Simulation summary

| compound | space group | case | method | remark | result |
|---|---|---|---|---|---|
| wadsleyite (Mg$_2$SiO$_4$) | - | Ti substitutional on Mg (Ti$_{\mathrm{Mg}}$) (site 1 of 3), substituted fraction x = 1/8 | HSE06 | - | lattice constant a 5.728 Å; lattice constant b 11.51 Å; lattice constant c 8.312 Å; mean distance from the doped site to its 6 nearest neighbours 2.133 Å; change in volume per atom 1.854 % |
| VOF$_2$ | Imm2 | two-dimensional crystal, 3 layers thick | r2SCAN | - | largest spin moment on one atom 1.066 μB |
| CuZrSi$_2$ | P4/nmm | (100) surface, t$_{film}$ = 3.7 Å | PBEsol | - | work function 4.7 eV |
| Pd2Au2Al | I4/mmm | Sn substituting for Al, 1 in 5 | SevenNet-0 (machine-learned potential) | - | substitution energy 1.3 eV |
| ZrHf$_2$S$_4$Se$_2$ | P3m1 | - | HSE06+D3(BJ) | - | theoretical widest gap near the Fermi level 1.280 eV; theoretical gap between filled and empty levels 1.280 eV |
| InCa$_4$Sb | P4/mmm | Sn substitutional on Sb (Sn$_{\mathrm{Sb}}$), substituted fraction x = 1/4 | r2SCAN | - | density of states within about 0.4 eV of the Fermi level 0.455 states/eV per atom |
| Hg3Zn3S4Te2 | Cm | - | PBEsol | - | energy of formation -0.3 eV/atom |
| AuCsTe$_2$Se | C2/c | Hg substitutional on Au (Hg$_{\mathrm{Au}}$), substituted fraction x = 1/6 | TM | - | theoretical widest gap near the Fermi level 0.558 eV; theoretical gap between filled and empty levels 0.000 eV |
| Al$_3$Ga$_4$ZnSr$_2$ | P$\bar{4}$m2 | - | r²SCAN+rVV10 | - | density of states within about 0.4 eV of the Fermi level 0.225 states/eV per atom |
| VWTa$_2$S$_8$ | P3m1 | As substitutional on S (As$_{\mathrm{S}}$) (site 6 of 8), substituted fraction x = 1/24 | HISS | - | net spin moment of the cell 8.858 μB; largest spin moment on one atom 1.202 μB |
| Mo$_2$TiWSe$_8$ | Cm | Sb substitutional on Se (Sb$_{\mathrm{Se}}$) (site 4 of 8), substituted fraction x = 1/16 | r²SCAN+D3(BJ) | - | lattice constant a 27.04 Å; lattice constant b 3.297 Å; lattice constant c 5.782 Å; mean distance from the doped site to its 3 nearest neighbours 2.870 Å; change in volume per atom 1.222 % |
| Al$_2$IrO$_6$ | P4$_2$/mnm | Hg substitutional on Al (Hg$_{\mathrm{Al}}$), substituted fraction x = 1/8 | HSE06 | - | density of states within about 0.4 eV of the Fermi level 0.199 states/eV per atom |
| CdMgSSe | Pm | - | PBEsol | - | elastic Debye temperature 229.3 K |
| Ir$_2$Mo | I4$_1$/amd | (001) surface, t$_{film}$ = 5.8 Å | HSE06 | - | theoretical band gap 0.0 eV |
| Co$_2$NbSc | P4/mmm | (110) surface, t$_{film}$ = 6.4 Å | LDA | - | density of states within about 0.2 eV of the Fermi level 0.829 states/eV per atom; spin polarisation near the Fermi level -5.45 %; largest spin moment on one atom 0.245 μB |
| TiNbWAl | P4mm | (110) surface, 4.6 Å film | TM | doubtful: it includes the strain energy of another functional's geometry | surface energy 2.6 J/m2 |